compound & case & method & remark & result \\
\hline
amorphous indium gallium zinc oxide with an atomic ratio of In:Ga:Zn = 1:3:6 & O atom (bonded to 2 Ga and 2 Zn at 1.85 to 2.16 Å), sample 3, generated by quenching, no defect introduced & r²SCAN & such values missed their lab check; a learned potential made the glass & C_Q (e²qQ/h) of ¹⁷O 3.79 MHz; ηQ 0.29 \\
an O vacancy with added Cl near the interface of amorphous Al2O3 on amorphous InGa3Zn2O8 & 0.7 Å into the amorphous Al2O3 from interface 1 & HISS & one site in one model; shallow levels aren't counted & stable defect charge from VBM to CBM of amorphous InGa₃Zn₂O₈ 1 e \\
reaction of Ni(tmeda)Cl₂* with AlI₂* to form Ni(tmeda)Cl* and AlClI₂* on Al/Ni-terminated NiAl(110) & tmeda: tetramethylethylenediamine & r2SCAN+rVV10//rev-vdW-DF2 & the same calculation in rev-vdW-DF2 missed its lab check; further bonds break past the saddle & barrier height from the separately adsorbed reactants 0.08 eV \\
amorphous Si₃N₄ with 4.3 NH₂ and 4.3 NH per 100 Å² of surface & HfCl4 adsorbed on a full inhibitor layer of butanoic acid (bound by nPrCOOH + NH2* → C4H7O2* + NH3; 4.3 per nm²), 10 Pa gas pressure, 1.16 nm² cell & transition-state theory on ωB97M-V//r2SCAN+rVV10 & not checked against measurements; one patch of a glass that a learned potential made; the slab has a lower form; with estimated vibrations & log10(equilibrium coverage) of the molecularly adsorbed species at 250 °C, as a fraction of sites and with reactions neglected -1.1 \\
w-GaN:(Mg,O) with Mg substituting 8.33% of cations and O substituting 8.33% of anions & zero external stress, random alloy modelled by one Ga₄₄Mg₄N₄₄O₄ SQS, no domain walls & GGA-PBEsol & not checked against measurements & piezoelectric stress constant e33 0.84 C/m2; piezoelectric stress constant e31 -0.46 C/m2; piezoelectric stress constant e15 -0.31 C/m2; effective piezoelectric stress coefficient e31,f of a clamped film -0.69 C/m2 \\
amorphous HfO2 with 6.7 OH per nm² & tetrakis(tert-butoxo)hafnium adsorbed on a full inhibitor layer of trimethoxy(propyl)silane (bound by Si(nPr)(OMe)3 + H* → SiC5H13O2* + CH4O; 2.5 per nm²), 1.19 nm² cell & ωB97M-V//r2SCAN+rVV10 & not checked against measurements; crowded by its periodic images; one patch of a glass that a learned potential made & adsorption energy for molecular (undissociated) adsorption, negative if favorable -1.05 eV \\
a-InGaZnO₄ at a low density of 5.53 g/cm³ & nearest metal to an H on metal at interstitial H (charge -1) & r2SCAN ΔSCF & not checked against measurements; a learned potential made the glass; some sites include a lasting rearrangement of the glass; most sites probably have a lower form & In 3d binding energy shift scatter (1σ, 9 sites where the selected atom is In) 0.22 eV; Zn 2p binding energy shift scatter (1σ, 15 sites where the selected atom is Zn) 0.27 eV \\
Ir(111) with an adatom & reaction Ir* + Hacac(g) → Ir(acac)* + 0.5 H2(g) at the added Ir atom (originally bonded to 3 Ir), periodic surface cell, 1.59 nm² in area & r2SCAN+rVV10 & not checked against measurements & energy of reaction for ligand uptake -2.02 eV \\
gaseous SnCl2Br & name: bromodichlorotin & CCSD(T)//ωB97X-D3(BJ) & not checked against measurements & ionisation energy (vertical) 9.37 eV; AIE 8.49 eV; EA (vertical) 3.37 eV; adiabatic EA 4.11 eV; anion vertical electron detachment energy (VEDE) 4.56 eV \\
clean TiN(100) & reaction Ru(tmm)(CO)3 → Ru(tmm)(CO)2* + CO* (Ru(tmm)(CO)3 = tricarbonyl(trimethylenemethane)ruthenium) at a full inhibitor layer of acetylacetone (enol) (bound by Hacac → C5H7O2* + ½ H2; 3.4 per nm²), 10 Pa gas pressure, 1.78 nm² cell & transition-state theory on rev-vdW-DF2//r2SCAN+rVV10 & not checked against measurements; from a constrained structure, not a true saddle; its electronic state is in doubt; the final products' energy is unknown; with estimated vibrations & lg(r_net / s⁻¹) per site, competing pathways excluded, T = 150 °C -40.3; lg(r_net / s⁻¹) per site, competing pathways excluded, T = 250 °C -33.1; lg(r_net / s⁻¹) per site, competing pathways excluded, T = 350 °C -28.1 \\
GaAs(110), with one OH on each top Ga and one H on each top As & band of the Ga-O stretch of OH bonded to Ga (mixed with the motion of the slab's own bonds; 6 modes per cell), 1.4 nm² cell & r2SCAN+rVV10 & not checked against measurements & IR intensity per cell from the dynamic dipole normal to the surface 100 km/mol \\
alpha-quartz SiO₂ & carbon–vacancy defect pair (C_Si–V_O), charge +2, atom: C with 3 O at 1.27 to 1.29 Å, part of the defect & r2SCAN ΔSCF & such values missed their lab check; an unsure alignment & C 1s initial-state CLS vs. C_Si (q = 0) 1.77 eV \\